Calculated properties

compound, system, method, remark, result
"missing O atom with 2 F atoms added, near the boundary of amorphous SiO₂ on amorphous InGaZnO₄", "a-SiO₂ side of interface 1, d = 0.3 Å", HSE06, one site in one model; a nearby site is lower; a lower state of another sort isn't counted; not checked against measurements, "energy of reaction for passivation, atoms referenced to F₂ molecules, Fermi energy at midgap of a-InGaZnO₄ (negative = exothermic) -5.29 eV; passivation reaction energy (negative if exothermic) from 2 HF, releasing H₂, Fermi level at mid-gap of amorphous InGaZnO₄ 0.52 eV"
V_O + F near the interface of a-Al₂O₃ on a-SiO₂, "a-Al₂O₃ side of interface 1, d = 1.2 Å", HISS, one site in one model; a nearby site is lower; a lower state of another sort isn't counted; includes a wider rearrangement of the stack; a lower structure may be missing; not checked against measurements, "energy of reaction for passivation, atoms referenced to F₂ molecules, Fermi energy at midgap of a-Al₂O₃ (negative = exothermic) -5.56 eV; passivation reaction energy with HF as source and 1/2 H₂ as by-product, E_F at mid-gap of amorphous Al₂O₃ (negative if exothermic) -2.52 eV"
V_O + F near the interface of a-Al₂O₃ on a-In₃GaZn₂O₈, "a-In₃GaZn₂O₈ side of interface 1, d = 0.4 Å", r²SCAN, one site in one model; a lower structure may be missing; not checked against measurements, "energy of reaction for passivation, atoms referenced to F₂ molecules, Fermi energy at midgap of a-In₃GaZn₂O₈ (negative = exothermic) -3.19 eV; passivation reaction energy with HF as source and 1/2 H₂ as by-product, E_F at mid-gap of amorphous In₃GaZn₂O₈ (negative if exothermic) -0.37 eV"
V_O + F near the interface of a-Al₂O₃ on a-InGaZnO₄, "a-Al₂O₃ side of interface 1, d = 5.1 Å", HSE06, one site in one model; a nearby site is lower; a lower state of another sort isn't counted; a lower structure may be missing; not checked against measurements, "energy of reaction for passivation, atoms referenced to F₂ molecules, Fermi energy at midgap of a-InGaZnO₄ (negative = exothermic) -4.05 eV; passivation reaction energy with HF as source and 1/2 H₂ as by-product, E_F at mid-gap of amorphous InGaZnO₄ (negative if exothermic) -1.15 eV"
regular Si-Si bond with added 2 F near the interface of SiO2 on Si(001) (model 3), 1.6 Å on the silicon side of interface no. 1, HSE06, one site in one model; not checked against measurements, "energy of passivation with F₂ molecules as the source or sink of atoms (E_F midway between the Si VBM and CBM, negative if exothermic) -7.63 eV; passivation reaction energy (negative if exothermic) from 2 HF, releasing H2 (Fermi level at mid-gap of Si) -1.82 eV"
V_O + F near the interface of a-HfO₂ on a-In₂O₃, "a-HfO₂ side of interface 1, d = 5.4 Å", HSE06, one site in one model; a nearby site is lower; a lower state of another sort isn't counted; a lower structure may be missing; not checked against measurements, "energy of reaction for passivation, atoms referenced to F₂ molecules, Fermi energy at midgap of a-In₂O₃ (negative = exothermic) -3.72 eV; passivation reaction energy with HF as source and 1/2 H₂ as by-product, E_F at mid-gap of amorphous In₂O₃ (negative if exothermic) -0.82 eV"
"undercoordinated Si site (three C neighbors, one dangling bond) to which F has been added near the boundary between SiO₂ and 4H-SiC(112̄0)", "4H-SiC side, 0.8 Å from interface no. 1", r²SCAN, "one site in one model; the site was built around H, so may be tight; a lower structure may be missing; not checked against measurements", "passivation energy E_pass vs. F₂ molecules at E_F = E_v + E_g/2 of 4H-SiC (exothermic if negative) -5.62 eV; passivation reaction energy (negative if exothermic) from HF, releasing 1/2 H2 (Fermi level at mid-gap of 4H-SiC) -2.81 eV"
V_O + F near the interface of a-HfO₂ on a-InGaZnO₄, "a-InGaZnO₄ side of interface 1, d = 2.4 Å", HISS, one site in one model; includes a wider rearrangement of the stack; a lower structure may be missing; not checked against measurements, "energy of reaction for passivation, atoms referenced to F₂ molecules, Fermi energy at midgap of a-InGaZnO₄ (negative = exothermic) -2.34 eV; passivation reaction energy with HF as source and 1/2 H₂ as by-product, E_F at mid-gap of amorphous InGaZnO₄ (negative if exothermic) 0.70 eV"
"missing O atom with 2 F atoms added, near the boundary of amorphous HfO₂ on amorphous SiO₂", "a-HfO₂ side of interface 1, d = 0.3 Å", HSE06, one site in one model; a lower structure may be missing; not checked against measurements, "energy of reaction for passivation, atoms referenced to F₂ molecules, Fermi energy at midgap of a-HfO₂ (negative = exothermic) -8.31 eV; passivation reaction energy (negative if exothermic) from 2 HF, releasing H₂, Fermi level at mid-gap of amorphous HfO₂ -2.50 eV"
"missing O atom with 2 F atoms added, near the boundary of amorphous Al₂O₃ on amorphous InGaZn₄O₇", "a-Al₂O₃ side of interface 1, d = 0.7 Å", r²SCAN, one site in one model; includes a wider rearrangement of the stack; a lower structure may be missing; not checked against measurements, "energy of reaction for passivation, atoms referenced to F₂ molecules, Fermi energy at midgap of a-InGaZn₄O₇ (negative = exothermic) -6.07 eV; passivation reaction energy (negative if exothermic) from 2 HF, releasing H₂, Fermi level at mid-gap of amorphous InGaZn₄O₇ -0.44 eV"
an O vacancy with added F near the interface of HfO2 on Si(001), "0.3 Å into the amorphous HfO2 from interface 1, the upper (001) face of Si against HfO2", HISS, one site in one model; the defect moves or rebonds away from this site; a nearby site is lower; not checked against measurements, "energy of passivation with F₂ molecules as the source or sink of atoms (E_F midway between the Si VBM and CBM, negative if exothermic) -4.64 eV; reaction energy for passivation by HF with release of 1/2 H₂ (E_F at Si mid-gap, negative = exothermic) -1.60 eV"
a Si dangling bond (backed by two Si and one O) with added F near the interface of La-doped HfO2/SiO2 on Si(001), "0.5 Å into the Si from interface 1, the upper (001) face of Si against SiO2", HISS, "one site in one model; the site was built around H, so may be tight; a lower structure may be missing; not checked against measurements", "energy of passivation with F₂ molecules as the source or sink of atoms (E_F midway between the Si VBM and CBM, negative if exothermic) -5.64 eV; reaction energy for passivation by HF with release of 1/2 H₂ (E_F at Si mid-gap, negative = exothermic) -2.60 eV"